r²SCAN gives K2SeS [P63mc] (+4.5% biaxial strain in the (0001) plane, other dimensions held) a ΔE vs. the undeformed cell of 19.92 meV/atom and a half-trace of the in-plane stress tensor (compression negative) of 1.981 GPa.
PBEsol predicts that Ti$_3$GaN$_2$ [P6$_3$/mmc] has a stiffness matrix element C33 of 335.1 GPa, a stiffness matrix element C44 of 142.3 GPa, a Poisson's ratio (Voigt–Reuss–Hill average) of 0.226, a polycrystalline longitudinal sound velocity of 7.999 km s⁻¹, a v$_t$ (polycrystal) of 4.758 km s⁻¹ and a Debye characteristic temperature from elastic data of 694.0 K.
r2SCAN+D3(BJ) predicts that WMo3S8 [P-6m2] has a volume per atom of 17.9 Å³/atom.
PBEsol gives Nb$_2$RuCo [P4/mmm] a wavenumber of the lowest-lying optical phonon at the Brillouin zone centre (negative if imaginary) of 112.4 1/cm.
r2SCAN+rVV10 gives trigonal Se [P3121] (+1.5% biaxial strain in the (0001) plane) a ΔE vs. the undeformed cell of 0.508 meV/atom and a half-trace of the in-plane stress tensor (compression negative) of 0.297 GPa.
r²SCAN gives Co$_3$Ni [Pm$\bar{3}$m] a volume per atom of 10.7 Å³/atom.
BEEF-vdW predicts that Mo$_8$NbW [P$\bar{1}$] has a calculated band gap of 0.00 eV.
RPA@r2SCAN gives CsPN2 [Fd-3m] a formation energy from the elements of -0.42 eV/atom.
r2SCAN+D3(BJ)-ATM gives MgBi$_4$O$_8$ [P$\bar{1}$] a formation energy from the elements of -1.41 eV/atom.
LDA gives NaLi$_2$BiBr$_6$ [R$\bar{3}$] a volume per atom of 26.6 Å³/atom.
LDA predicts that NbAu$_2$Ag [P4/mmm] has a formation energy from the elements of -0.14 eV/atom.
r2SCAN+D3(BJ) gives PdNO$_2$Cl$_6$ [Cmmm] (at 1.5 GPa) (remark: without LO-TO splitting) a highest Γ-point phonon frequency of 2392 1/cm.
revM11 gives half-Heusler HfPdSn [F-43m] (-2.4% biaxial strain in the (111) plane) a calculated band gap of 4.06 eV.
PBEsol+SOC gives chalcopyrite AuInTe$_2$ a stiffness matrix element C44 of 22.20 GPa, a Poisson's ratio (Voigt–Reuss–Hill average) of 0.358, a polycrystalline longitudinal sound velocity of 3.140 km s⁻¹, a v$_t$ (polycrystal) of 1.476 km s⁻¹ and a Debye characteristic temperature from elastic data of 155.0 K.
PBEsol predicts that CaPtLi2 [P4/mmm] has a volume per atom of 18.8 Å³/atom.
PET-OMat-S (machine-learned potential) gives Ti$_2$NbV$_2$Fe [C2/m] (-4.5% biaxial strain in the (100) plane, other dimensions held) a wavenumber of the lowest-lying optical phonon at the Brillouin zone centre (negative if imaginary) of 120.1 1/cm.